Calculated properties

Formula & Symmetry & System & Functional & Remark & Result \\
\hline
Sc3In2AlN6 & P-3m1, no. 164 & - & r2SCAN meta-GGA & - & cell length a 3.192 angstrom; unit cell dimension c 15.42 angstrom \\
BaTl2S2 & R-3m, no. 166 & - & r2SCAN+rVV10+SOC & - & calculated energy band gap 1.74 eV \\
Zr5Cu3 & P4/mmm, no. 123 & - & HSE06 hybrid DFT & - & density of states within about 0.4 eV of the Fermi energy 0.656 states/eV per atom \\
Y2CBr2 & R-3m & - & rVV10 & doubtful & reciprocal of the direction-averaged inverse hole effective mass 0.852 m_0 \\
Li2ZrCoCu2Al3 & Amm2 & - & DFT (PBEsol) & - & ΔH_f -0.24 eV/atom \\
BaSi2 & Pnma & Pd substituting for Si (site 3 of 3), 1 in 16 & HSE06 hybrid DFT & doubtful: it includes the strain energy of another functional's geometry & ΔE_sub 0.61 eV \\
(110)-oriented SrLaAgIn surface & F-43m, no. 216 & 8.2 Å thin film & vdW-DF & doubtful & density of states within about 0.2 eV of the Fermi energy 0.802 states/eV per atom \\
CsPbI3 & Cmcm, no. 63 & - & HSE12s & - & calculated energy band gap 3.06 eV \\
(110)-oriented MgIr4 surface & I4/m, no. 87 & 12.9 Å thin film & r2SCAN+rVV10 & - & surface energy 3.60 J m-2 \\
RbGeVCl6 & P312, no. 149 & neutral He_i, calculated in a cell of 27 atoms & DFT (PBEsol) & - & total magnetization of the cell 6 μB; largest on-site spin moment 1.862 μB \\
Sr2Au3CuGa4 & C222, no. 21 & Hg_Ga (site 1 of 3), 1/12 substitution & N12 & - & density of states within about 0.4 eV of the Fermi energy 0.448 states/eV per atom \\
SnSiGe2C & Cm, no. 8 & - & DFT (PBEsol) & - & density of states within about 0.4 eV of the Fermi energy 0.150 states/eV per atom; mixing enthalpy with respect to Cm SnSi3C and Cm SnGe3C 49.67 meV/atom \\